Simulation summary

The reaction C6H5S* + H2O → PhSH + OH* at a full inhibitor layer of benzenethiol (bound by PhSH → C6H5S* + ½ H2; 1.9 per nm²) on clean (0001) facet of Ru (1.57 nm² cell, gas at 10 Pa) was studied in transition-state theory on r2SCAN+rVV10 (remark: this method missed its lab check on layers' densities and losses; the loss may only thin the layer), where its log10(net TOF / s⁻¹) at 150 °C, without competing reactions equals -38.3, its log10(net TOF / s⁻¹) at 250 °C, without competing reactions equals -29.5, its log10(net TOF / s⁻¹) at 350 °C, without competing reactions equals -23.5 and its log10(net TOF / s⁻¹) at 450 °C, without competing reactions equals -19.2.